{"compound": "BaIrRhO6", "space_group": "P-31m", "method": "SevenNet-l3i5 (machine-learned potential)", "VRH shear modulus G [GPa]": 29.25, "Hill-averaged Young's modulus [GPa]": 77.76, "C11 [GPa]": 149.7, "C12 [GPa]": 84.86, "C13 [GPa]": 45.76, "C33 [GPa]": 83.00}
{"compound": "Ti4IrNi3", "space_group": "R-3m", "system": "-0.8% biaxial strain in the (0001) plane", "method": "LDA", "near-Fermi-level density of states (DOS, window half-width ≈ 0.2 eV) [states/eV per atom]": 1.265}
{"compound": "Au5Zn3", "space_group": "P4/mmm", "method": "GGA-PBEsol", "average volume per atom [Å³/atom]": 15.9}
{"compound": "FeIr2Co", "space_group": "Pmmn", "method": "PET-OMat-S (machine-learned potential)", "formation enthalpy [eV atom⁻¹]": -0.03}
{"compound": "MgCu2SiSSe3", "space_group": "Cm", "system": "-0.8% biaxial strain in the (001) plane", "method": "GGA-PBEsol", "orientationally averaged effective hole mass (harmonic average) [m_0]": 0.383, "elastic strain energy [meV atom⁻¹]": 0.667, "average in-plane normal stress (+ tensile, − compressive) [GPa]": -0.648}
{"compound": "C10H4F3NO2S", "space_group": "P21/c", "system": "at 6 GPa", "method": "rVV10", "theoretical direct gap E_g,dir [eV]": 2.532}
{"compound": "Au3Mg", "space_group": "I4/mmm", "system": "+2% uniaxial strain along [001]", "method": "GGA-PBEsol", "theoretical band gap [eV]": 0.00}
{"compound": "NiCu6", "space_group": "R-3", "method": "r²SCAN", "near-Fermi-level density of states (DOS, window half-width ≈ 0.2 eV) [states/eV per atom]": 0.362, "VRH shear modulus G [GPa]": 63.82, "Hill-averaged Young's modulus [GPa]": 170.5, "C11 [GPa]": 283.5, "C12 [GPa]": 128.8, "C13 [GPa]": 106.7}
{"compound": "As2SO2", "space_group": "C2", "system": "+4.5% biaxial strain in the (001) plane, other dimensions held", "method": "rev-vdW-DF2", "orientationally averaged effective hole mass (harmonic average) [m_0]": 1.122, "elastic strain energy [meV atom⁻¹]": 15.23, "average in-plane normal stress (+ tensile, − compressive) [GPa]": 2.714}
{"compound": "La2YBiO4Te2", "space_group": "Amm2", "system": "-3% uniaxial strain along [010]", "method": "GGA-PBEsol", "orientationally averaged effective hole mass (harmonic average) [m_0]": 0.557, "elastic strain energy [meV atom⁻¹]": 7.958, "applied uniaxial stress (σ > 0 for tension) [GPa]": -4.132}
{"compound": "In2Al3AsSb4", "space_group": "R3m", "method": "GGA-PBEsol", "VRH shear modulus G [GPa]": 25.90, "Hill-averaged Young's modulus [GPa]": 66.52, "C11 [GPa]": 90.38, "C12 [GPa]": 34.76, "C13 [GPa]": 28.60, "C33 [GPa]": 97.24}
{"compound": "Ni2AuIn", "space_group": "P4/mmm", "method": "GGA-PBEsol", "average volume per atom [Å³/atom]": 14.2}
{"compound": "Ta2HfVC3", "space_group": "Cm", "method": "LDA", "near-Fermi-level density of states (DOS, window half-width ≈ 0.2 eV) [states/eV per atom]": 0.431}
{"compound": "Ba3Sc2Cr2As2O5", "space_group": "I4/mmm", "method": "PET-OMat-S (machine-learned potential)", "remark": "without LO-TO splitting", "ω_max(Γ) [cm^-1]": 681}
{"compound": "Ga6TeSe2S3", "space_group": "P3m1", "system": "+0.5% uniaxial strain along [1-100]", "method": "HSE06+D3", "strain averaged over the two transverse directions [%]": -0.067}
{"compound": "Ti6Bi2P", "space_group": "P-62m", "method": "LDA", "theoretical band gap [eV]": 0.00}
{"compound": "TaB2", "space_group": "R-3m", "method": "GGA-PBEsol", "theoretical band gap [eV]": 0.00, "experimental value": "TaB2 (P6/mmm): band gap = 0 eV (metallic, no gap)"}
{"compound": "B2 TiRu", "space_group": "Pm-3m", "method": "PBEsol+DMFT", "largest persistent d-electron local moment in the paramagnet [Bohr magnetons]": 0.050, "largest instantaneous d-shell moment m_inst [Bohr magnetons]": 1.556, "mass enhancement m*/m": 1.115}
{"compound": "ScAgS2", "space_group": "P3m1", "method": "GGA-PBEsol", "C13 [GPa]": 64.84, "C33 [GPa]": 126.0, "C44 [GPa]": 13.85, "Poisson's ratio (Hill)": 0.376, "longitudinal sound velocity v_l (polycrystalline) [km s⁻¹]": 4.924, "isotropic aggregate V_S [km s⁻¹]": 2.196}
{"compound": "3R-CuScO2", "method": "HSE", "formation enthalpy [eV atom⁻¹]": -2.55}
{"compound": "CsBaI3", "space_group": "Cmcm", "method": "GGA-PBEsol", "average volume per atom [Å³/atom]": 50.1}
{"compound": "EuAuTeF", "space_group": "P4/nmm", "method": "HSE", "largest local spin magnetic moment μ_spin [Bohr magnetons]": 6.885}
{"compound": "Pb2SnS3", "space_group": "Pmmn", "system": "-1% biaxial strain in the (001) plane", "method": "HSE", "a-axis length [Å]": 4.140, "b lattice parameter [Å]": 12.41, "c-axis lattice parameter [Å]": 6.128, "theoretical density [g/cc]": 6.639, "average distance from each atom to its closest neighbor [Å]": 2.729, "shortest bond length from Pb to its first coordination sphere [Å]": 2.799}
{"compound": "Hf2VSe4Te2", "space_group": "C2/m", "system": "at 3 GPa", "method": "HSE06+D3(BJ)", "largest local spin magnetic moment μ_spin [Bohr magnetons]": 1.820}